Calculated properties

crystal  case  method  remark  result
Ir(CH2CHCH2)3(ads) → Ir(CH2CHCH2)2(CH2CCH2)(ads) + H(ads) on Ir(111) at a NH precoverage of 3.7 nm⁻²  1.61 nm² cell  RPBE//rev-vdW-DF2  counts from the reactant's rearranged layer; the top may be too high, as its layer is in a higher form than the reactant's; the search may have missed a lower arrangement of the layer; the barrier may be too low, as DFT didn't follow the whole path; any barrier to entering the layer is left out  energy of the activated complex relative to the reactant in the gas phase 1.57 eV
loss of one Cl atom from adsorbed AlH(CH3)2Cl to the surface, forming AlH(CH3)2* and Cl*, on Al-terminated Ni2Al3(10-11)  -  r²SCAN+rVV10//rev-vdW-DF2  this method puts whole depositions too far uphill  reaction energy at infinite separation of the adsorbed species -0.11 eV
amorphous indium zinc oxide with an atomic In:Zn ratio of 5:1  In atom (bonded to 5 O at 2.09 to 2.28 Å), defect-free, quenched sample 3  HSE06 on r²SCAN geometries  such values missed their lab check, which had only other elements; a learned potential made the glass  ¹¹⁵In NMR quadrupolar coupling parameter C_Q 342 MHz
dissociation of adsorbed BHF2 into adsorbed BF2 and H on Rh(111)  -  optB88-vdW//rev-vdW-DF2  the same calculation in rev-vdW-DF2 missed its lab check; no saddle, as the path falls straight to the products; a reactant or product has no intact minimum  maximum energy along the proposed reaction path, relative to the gas-phase reactant -0.14 eV